First-principles data

Compound & Case & Functional & Remark & Reaction energy for separately adsorbed reactants and products [eV] \\
\hline
elementary step hfac* + O* → CF3C(O)CC(CF3)O* + OH* on rhodium(100) & hfac: hexafluoroacetylacetonate & r2SCAN+rVV10//rev-vdW-DF2 & not checked against measurements & -0.35 \\